Calculated properties

LaCrP3 (space group P63/mmc, no. 194)
functional: DFT-PBE
formation enthalpy: -0.65 eV/atom

CuAlCr4S8 (space group F-43m), -2% biaxial strain in the (111) plane
functional: DFT-PBEsol
total magnetic moment per atom: 0.85 μB/atom

TiOsTe (space group F-43m, no. 216)
functional: DFT-r2SCAN
elastic modulus C44: 70.13 GPa
Poisson's ratio (Voigt–Reuss–Hill average): 0.323
longitudinal sound velocity vl (polycrystalline): 4.996 km/s
transverse sound velocity vt of the polycrystalline aggregate: 2.557 km/s
Debye temperature ΘD from the average sound velocity: 318.8 K

NaBiTi2O6 (space group I-42m, no. 121)
functional: SevenNet-0 (machine-learned potential)
formation enthalpy: -2.44 eV/atom

Mo3Fe3Ge2 (space group Pmmm), -4.5% uniaxial strain along [100]
functional: DFT-PBE
average volume per atom: 13.8 Å3/atom

BaSrZr2O6 (space group Amm2, no. 38), -0.5% biaxial strain in the (001) plane
functional: rigid-ion Morse (force field)
remark: doubtful
average volume per atom: 14.5 Å3/atom

KNaH2O2 (space group Pm, no. 6)
functional: DFT-PBEsol
crystallographic density Dx: 2.022 g/cm³
average nearest-neighbor distance: 1.461 angstrom
a-axis length: 3.875 angstrom
b: 3.833 angstrom
unit cell dimension c: 5.527 angstrom
lattice parameter β (conventional cell): 106.0 °

MgHf2O5 (space group Cmcm, no. 63), on the lattice of MgTi2O5
functional: DFT-PBE
average electron effective mass: 1.23 m₀